DFT results

compound, space group, system, functional, remark, "near-Fermi-level density of states (DOS, window half-width ≈ 0.2 eV) [states/eV per atom]"
(010)-oriented CuAl3 surface, C2/m, 4.2 Å film, PBEsol, "doubtful: the k-mesh, or the interpolation on it, may be too coarse", 0.463
hexagonal diamond Sn, P63/mmc, "(0001) surface, 11.3 Å film, hydrogen-capped", PBEsol, doubtful, 0.022
NbWS2Se2, Cm, "two-dimensional crystal, 1 layer", rev-vdW-DF2, -, 0.555
ZrTe2, P-3m1, "sheet, 2 layers", PBE+rVV10L, -, 0.323